When the reaction O-H* + O-Hf(NEt2)3* → (O)2Hf(NEt2)2* + HNEt2 (later ligand exchange; following O-H* + Hf(NEt2)4 → O-Hf(NEt2)3* + HNEt2; the grafted Hf is bonded to two O of the surface) on hydroxylated monoclinic HfO2(-111) with 2.3×10¹⁴ cm⁻² terminal and 2.3×10¹⁴ cm⁻² bridging OH groups (1.31 nm² surface cell) is calculated with RPBE//r2SCAN+rVV10 (remark: r2SCAN+rVV10 missed its lab check on barriers; a higher saddle may lie on the way), the E_act is 0.45 eV, the activation energy of the reverse reaction starting from the adsorbed products is 0.62 eV and the effective energy barrier including the desorption step (largest climb from any state to any later state) is 0.45 eV.
We ran r2SCAN+rVV10 on the etch step (*Ge)(*GeH)(*Si)Si(OH) + H2O(g) + H2O(g) → (*GeH)(*Si)Si(OH)2 + *GeH + H2O(g) (H2O breaking the Si-Ge back bond, with a second H2O as the proton's relay) on dimerized Si0.5Ge0.5(100)-(2×1) with all dimer atoms singly capped by hydrogen (silicon atom with starting bonds of 1.66 Å to oxygen, 2.36 Å to silicon and 2.40 and 2.47 Å to germanium, losing the 2.40 Å bond, 1.22 nm² simulation cell) (remark: this method missed its lab check on barriers; one random arrangement of the alloy) and found that its E(TS) − E(adsorbed reactants) is 1.51 eV, its transition-state energy relative to the separated reactants is 0.51 eV and its reverse barrier height measured from the adsorbed product state is 1.16 eV.
When the reaction O-SiMe2(NMe2)* + N2O → O-SiMe(NMe2)(OMe)* + N2 (oxidant's insertion; following O-H* + SiMe2(NMe2)2 → O-SiMe2(NMe2)* + HNMe2; the grafted Si is bonded to one O of the surface) on α-cristobalite SiO2(101) with 4.9 Q3 silanols (single Si-OH) per nm² (1.63 nm² surface cell) is calculated with HSE06-D3(BJ)//r2SCAN+rVV10 (remark: not checked against measurements), the surface reaction barrier from the adsorbed reactant, E_act is 2.94 eV, the transition-state energy relative to the separated reactants is 2.66 eV, the activation energy of the reverse reaction starting from the adsorbed products is 5.83 eV and the effective energy barrier including the desorption step (largest climb from any state to any later state) is 2.94 eV.
We ran rev-vdW-DF2//r2SCAN+rVV10 on the reaction SiMe3Cl → SiMe3* + Cl* (SiMe3Cl = chlorotrimethylsilane) on bare Ru(0001) (1.01 nm² cell) (remark: r2SCAN+rVV10 missed its lab check on barriers) and found that its E_TS − E_IS, with the adsorbed state as initial state (IS) is 0.56 eV and its transition-state energy relative to the separated reactants is -0.12 eV.
We ran optB88-vdW//r2SCAN+rVV10 on the reaction MoOCl4 → MoCl4* + O* at a full inhibitor layer of butanal (bound by butanal → C4H7O* + ½ H2; 5.9 per nm²) on bare Mo(110) (1.54 nm² cell) (remark: not checked against measurements; an unconfirmed saddle; its electronic state is in doubt; the adsorbed precursor is ionized, so this holds only at about one per cell) and found that its E_TS − E_IS, with the adsorbed state as initial state (IS) is 2.16 eV.
We ran rev-vdW-DF2//r2SCAN+rVV10 on the reaction GaH(g) + H* → GaH2* (insertion in a surface bond) at a surface Al atom on H-covered AlN(0001) (H on three top atoms in four, 1.00 nm² cell) (remark: not checked against measurements) and found that its surface reaction barrier from the adsorbed reactant, E_act is 1.30 eV, its transition-state energy relative to the separated reactants is -1.22 eV and its reverse barrier is 1.30 eV.
When the reaction SnH4(g) → SnH3* + H* (dissociative adsorption) at the two atoms of one dimer (bare Si and bare Si) on otherwise Cl-covered Si(001)-2×1 (2.36 nm² cell) is calculated with rev-vdW-DF2//r2SCAN+rVV10 (remark: r2SCAN+rVV10 missed its lab check on barriers), the E(TS) − E(adsorbed reactants) is 0.02 eV, the transition-state energy relative to the separated reactants is -0.83 eV and the reverse barrier is 1.69 eV.
When the ligand transfer F* + AlCl(CH3)2 → Cl* + AlF(CH3)2, which hands Cl to a top Zr atom (originally bonded to 5 F and 3 O) on fluorinated m-ZrO2(-111) with 18.0 F/nm² (1.33 nm² surface cell) is calculated with rev-vdW-DF2//r2SCAN+rVV10 (remark: r2SCAN+rVV10 missed its lab check on barriers; a higher saddle may lie on the way; the barrier may be largely the molecule's release from another site; the starting site has a lower form; the surface is metastable, as it has a lower form), the forward activation barrier starting from the adsorbed reactant is 0.72 eV, the transition-state energy relative to the separated reactants is -0.48 eV and the E_a,rev (from the adsorbed products) is 0.63 eV.
When the reaction N-H* + SiH2(NEt2)2 → N-SiH(NEt2)2* + H2 (SiH2(NEt2)2 = bis(diethylamino)silane) on amorphous Si3N4 with 4.3×10¹⁴ cm⁻² NH2 and 4.3×10¹⁴ cm⁻² NH (2.33 nm² supercell) is calculated with r2SCAN+rVV10 (remark: this method missed its lab check on barriers; its edge-sharing tetrahedra may be unusually reactive; one patch of a glass that a learned potential made; the slab has a lower form), the E_TS − E_IS, with the adsorbed state as initial state (IS) is 1.48 eV and the transition-state energy relative to the separated reactants is 0.57 eV.
When the reaction Te (adatom) + Si (top layer) → Te (top layer) + Si (adatom) (an adatom's exchange into the top layer) on biaxially strained (−1.5%) clean Si(001)-(2×1) (2.29 nm² surface cell) is calculated with rev-vdW-DF2//r2SCAN+rVV10 (remark: not checked against measurements), the E_act is 1.64 eV and the reverse barrier is 1.04 eV.
We ran RPBE//r2SCAN+rVV10 on the reaction GeH3* + H* → GeH2* + H2(g) (elimination from an adsorbed fragment; the group's H leaves with the other site's H) at neighbouring atoms of two dimers in one row (Ge-GeH3 and Ge-H) on otherwise hydrogen-covered germanium (001)-(2×1) surface (2.56 nm² surface cell) (remark: not checked against measurements; no saddle was found) and found that its E_act is 1.88 eV.
We ran RPBE//r2SCAN+rVV10 on the reaction O-H* + MoO2Cl2 → O-MoO2Cl* + HCl (first ligand exchange) on hydroxylated Y2O3 (bixbyite) (111), 3.1 bridging OH/nm^2 (1.94 nm² surface cell) (remark: r2SCAN+rVV10 missed its lab check on barriers; a higher saddle may lie on the way; a lower path may exist) and found that its surface reaction barrier from the adsorbed reactant, E_act is 1.39 eV, its transition-state energy relative to the separated reactants is 0.06 eV and its activation energy of the reverse reaction starting from the adsorbed products is 0.53 eV.
We ran HSE06-D3(BJ)//r2SCAN+rVV10 with a ωB97M-V cluster correction on the reaction AlCl3(g) → AlCl2* + Cl* (dissociative adsorption; AlCl2 goes to the Si atom and Cl to the C atom) at an atom of a step's edge and a top atom bonded to it (bare Si and bare C) on otherwise H-terminated 4H-SiC(000-1) with bilayer steps (2.62 nm² surface cell) (remark: r2SCAN+rVV10 missed its lab check on barriers) and found that its surface reaction barrier from the adsorbed reactant, E_act is 3.44 eV, its transition-state energy relative to the separated reactants is -0.09 eV and its reverse barrier is 1.07 eV.
We ran rev-vdW-DF2//r2SCAN+rVV10 on the reaction GeH4(g) → GeH3* + H* (dissociative adsorption) at the two atoms of one dimer (bare Si and bare Si) on clean 2×1 surface of pseudomorphic Si0.75Ge0.25(001) with the Si in-plane lattice parameter (in-plane strain −1.0%) (2.36 nm² surface cell) (remark: r2SCAN+rVV10 missed its lab check on barriers; one random arrangement of the alloy) and found that its surface reaction barrier from the adsorbed reactant, E_act is 0.39 eV, its transition-state energy relative to the separated reactants is 0.03 eV and its reverse barrier is 2.13 eV.
When the reaction Ru(dmbd)(CO)3 → Ru(dmbd)(CO)2* + CO* (dissociative adsorption; dmbd = 2,3-dimethylbutadiene) on clean W(110) (1.13 nm² surface cell) is calculated with rev-vdW-DF2//r2SCAN+rVV10 (remark: r2SCAN+rVV10 missed its lab check on barriers), the surface reaction barrier from the adsorbed reactant, E_act is 0.69 eV, the transition-state energy relative to the separated reactants is -4.26 eV and the reverse barrier is 0.35 eV.
We ran r2SCAN+rVV10 on the reaction MoOCl4 → MoOCl3* + Cl* at a full inhibitor layer of aniline (bound by aniline → C6H6N* + ½ H2; 4.5 per nm²) on pristine (100) surface of TiN (1.78 nm² supercell) (remark: not checked against measurements; an unconfirmed saddle; its electronic state is in doubt; the adsorbed precursor is ionized, so this holds only at about one per cell; the top may be a constrained point on the way into the layer) and found that its E_TS − E_IS, with the adsorbed state as initial state (IS) is 0.89 eV.